PBE predicts that the (110) facet of Cu1 H2 Li1 (I-42d) (4.5 Å thick) has a valence band maximum below the vacuum level of 4.21 eV.